DFT results

r2SCAN+rVV10 predicts that the reaction N-H* + SiH3(NiPr2) → N-SiH3* + HNiPr2 (first ligand exchange) on TiN(111) terminated by a full NH layer at the next N lattice sites (in-plane supercell area 0.93 nm²) has a bond distance of the new Si-N bond in the product state of 1.70 Å.